Computed values

monoclinic TaWMoS6 (Cm), neutral S monovacancy (site 3 of 6), 27-atom supercell
functional: r²SCAN
remark: doubtful
average DOS within approximately ±0.4 eV of the Fermi level: 0.311 states/eV per atom

rhombohedral Mg2GeHfO6 (R3), neutral Mg monovacancy (site 2 of 2), 40-atom host supercell, chemical potentials taken from the elemental phases
functional: r²SCAN+rVV10
remark: doubtful: it includes the strain energy of another functional's geometry
defect formation energy: 9.6 eV

cubic AuGa2 (1 1 1) (Fm-3m), 7.0 Å slab
functional: GGA-PBEsol
work function φ: 4.2 eV

rhombohedral BiSbTe3 (R3m), sheet, thickness of 2 layers
functional: DFT-LDA
remark: doubtful
CBM depth below vacuum: 4.6 eV

monoclinic CdPbO2 (0 1 0) (P21/m), 4.0 Å slab
functional: GGA-PBEsol
CBM depth below vacuum: 2.8 eV

HfTa2C3 (P-3m1), neutral Ta-on-Hf antisite, 24-atom cell
functional: DFT-LDA
average DOS within approximately ±0.4 eV of the Fermi level: 0.295 states/eV per atom

gamma-CuTi-type TiAg
functional: GGA-PBEsol
average DOS within approximately ±0.4 eV of the Fermi level: 0.584 states/eV per atom

orthorhombic Fe3CoPdNi (Amm2)
functional: EAM (force field)
lowest optical phonon frequency at Γ (imaginary shown as negative): 138.7 cm-1

tetragonal Na4Ta2NbBiO12 (I4/mmm)
functional: GGA-PBEsol
computed E_gap: 0.8 eV

rhombohedral Sb2Se3, neutral interstitial H, 35-atom supercell
functional: PBE+D3(BJ)
computed E_gap (HOMO-LUMO): 0.000 eV

hexagonal AuZn (10-10) (P63/mmc), 10.5 Å slab
functional: GGA-PBE
work function φ: 4.2 eV

sulphotsumoite (Bi3Te2S), B atom occupying a S lattice site, x_B = 25%
functional: PBE+D3(BJ)
remark: doubtful
net spin magnetic moment per cell: 0.387 Bohr magnetons
largest single-site spin moment (m_max): 0.026 Bohr magnetons

GeH, sheet
functional: optB86b-vdW
VBM depth below vacuum: 5.0 eV

Rb2SbCl6, (111) film, ca. 12 Å thick
functional: BLYP
work function φ: 5.1 eV

monoclinic ordered Cd0.5Mg0.5Cl2 (C2/m)
functional: PBE+D3(BJ)
cell length a: 11.93 angstrom
b: 3.730 angstrom
c lattice constant: 6.510 angstrom
crystal density: 3.248 g/cm3
mean distance to the closest neighbouring atom: 2.542 angstrom
conventional unit cell angle β: 100.5 degrees

MoO3-II (P21/m), sheet, 2 layers
functional: r²SCAN
average electron effective mass: 0.68 m₀

orthorhombic ZrO2 (Pca21), neutral O monovacancy (3-fold site), 24-atom cell, Zr-rich growth conditions
functional: DFT-LDA
remark: doubtful: it includes the strain energy of another functional's geometry
defect formation energy: 1.0 eV

monoclinic ordered W0.75Mo0.25S0.5Se1.5 (Pm), neutral W monovacancy (site 1 of 3), 24-atom host supercell, chemical potentials taken from the elemental phases
functional: DFT-LDA
remark: doubtful: it includes the strain energy of another functional's geometry
defect formation energy: 5.1 eV

Ir2Se3 (Pbcn)
functional: LAK
computed E_gap: 0.6 eV

hexagonal NiFe (11-20) (P-6m2), 4.9 Å slab
functional: optB88-vdW
net magnetic moment μ: 1.7 μ_B/atom

wurtzite CuCl (P63mc), (10-10) surface, 16.6 Å film
functional: GGA-PBEsol
remark: doubtful: it includes the strain energy of another functional's geometry
specific surface energy: -0.1 J/m^2

rhombohedral ordered K0.8Na0.2Cl (11-20) (R-3m), 8.8 Å slab
functional: WC
CBM depth below vacuum: 0.8 eV

PdSb2 (Pa-3), (111) surface, 3.7 Å film
functional: GGA-PBEsol
specific surface energy: 0.5 J/m^2

monoclinic ordered TiSi0.5Ge0.5 (0 1 0) (C2/m), 7.3 Å slab
functional: r²SCAN
specific surface energy: 1.7 J/m^2